Computed values

1. near-interface oxygen vacancy at SiO2/4H-SiC(11-20), distance to interface 2 = 1.7 Å, in a-SiO2, Si coordination number 2: r²SCAN (remark: one site in one model; the defect moves or rebonds away from this site; the same calculation in HSE06 missed its lab check) effective correlation energy U (charge +1) -0.07 eV, effective correlation energy U (charge 0) 2.30 eV
2. O interstitial in amorphous InGaZnO4 (cooling rate 3 K/ps), site relaxing to an O–O peroxide dimer in the 0 charge state, with neighbors Ga at 1.92 Å and In at 2.22 Å on one end, Ga at 1.94 Å and In at 2.14 Å on the other: r²SCAN (remark: a learned potential made the glass; not checked against measurements, and a related check on crystals missed; a single hole may be bound too weakly; one site in one model) effective correlation energy U -0.29 eV